With r²SCAN, we obtain for Sc4Al3N7 (R-3m) a hole effective mass m_h* harmonically averaged over directions of 0.460 m0.

With GGA-PBEsol, we obtain for AlSc5GaN7 (Cm) a hole effective mass m_h* harmonically averaged over directions of 0.455 m0.

Calculations on 2H-tungsten ditelluride (ε_biax = +1.5% in the (0001) plane) with rev-vdW-DF2 yield a hole effective mass m_h* harmonically averaged over directions of 1.157 m0, a strain-induced change in total energy of 5.152 meV per atom and a half-trace of the in-plane stress tensor (compression negative) of 2.169 GPa.

With GGA-PBEsol, we obtain for monoclinic InScYN3 (Cm) (+3% shear, axes [001] and [010]) a hole effective mass m_h* harmonically averaged over directions of 0.455 m0, a strain-induced change in total energy of 4.159 meV per atom and a shear stress τ of 3.483 GPa.